First-principles data

Ba2CaTi3F18 (Immm, no. 71) was studied in r2SCAN, where its mean distance from Ca to its 6 nearest neighbours equals 2.316 Å.
Sr4Ca2Pt3Li3 (P1, no. 1) was studied in r2SCAN, where its mean distance from Ca to its 6 nearest neighbours equals 3.096 Å.
CaCdV2O7 (C2, no. 5) was studied in HSE06, where its mean distance from Ca to its 6 nearest neighbours equals 2.371 Å and its mean distance from Cd to its 6 nearest neighbours equals 2.321 Å.
Within PBEsol, CaPb3Ge2O8 (C2, no. 5) is found to have a mean distance from Ca to its 6 nearest neighbours of 2.409 Å and a mean distance from Pb to its 6 nearest neighbours of 2.609 Å.